Simulation summary

| Compound | Symmetry | Theory | Result |
|---|---|---|---|
| CrUS4 | P2/m | r2SCAN+rVV10 | avg. Bader charge (Cr) 1.39 e; avg. Bader charge (U) 2.14 e; avg. Bader charge (S) -0.88 e |
| Na₄TiS₄ | P4̄2₁c, no. 114 | r2SCAN | avg. Bader vol. (Na) 10.1 Å³; avg. Bader vol. (Ti) 10.2 Å³; avg. Bader vol. (S) 38.8 Å³ |
| Ce4Co2Sn5 | C2/m | r2SCAN | average volume per atom 25.6 Å³ per atom |
| Zr2CoPt | Amm2 | r2SCAN | avg. Bader vol. (Zr) 14.2 Å³; avg. Bader vol. (Co) 18.8 Å³; avg. Bader vol. (Pt) 24.4 Å³ |